DFT results

r²SCAN run on willemite-II Si3N4 (I-43d, no. 220), C_N defect, substitution level 1/16 finished: unit cell dimension a = 6.468 angstrom, mean distance between the dopant and its 3 nearest neighbours = 1.822 angstrom, relative change in mean atomic volume = 1.241 %
PBE+D3 run on rhombohedral Sb2S3 (R-3m, no. 166), 2D slab, thickness of 2 layers finished: cleavage energy = 0.34 J m⁻²
GGA-PBE run on monoclinic AgAlSeTe (Cc, no. 9), (010) surface plane, 8.8 Å thick film finished: average nearest-neighbor distance ⟨dNN⟩ = 2.536 angstrom, film thickness (nucleus to nucleus) = 7.791 angstrom, shortest interatomic distance = 2.412 angstrom
PW91 run on corundum-type In2O3 finished: calculated energy gap = 1.19 eV [expt.: optical gap = 3.7 eV (corundum (α))]
HSE06@PBE run on trigonal GaAl2P2As (P3m1, no. 156), (11-20) surface plane, 5.9 Å thick film finished: calculated energy gap = 1.01 eV
GGA-PBEsol run on trigonal Pt2Al3 (P-3m1, no. 164), neutral Pt_Al defect (11-fold site), biaxially strained by -0.8% in the (0001) plane, supercell of 45 atoms, aluminum-rich (remark: doubtful) finished: E_f = 4.00 eV
GGA-PBE run on orthorhombic ZnGeN2 (Pna21), (100) surface, 11.0 Å film finished: ionization energy = 5.48 eV
GGA-PBEsol run on monoclinic Pt2Bi3P (P2_1, no. 4) finished: mass density = 12.75 g cm⁻³, average nearest-neighbor distance ⟨dNN⟩ = 2.571 angstrom, unit cell dimension a = 6.490 angstrom, unit-cell edge length b = 6.469 angstrom, c-axis lattice parameter = 6.517 angstrom, lattice parameter β (conventional cell) = 93.94 degrees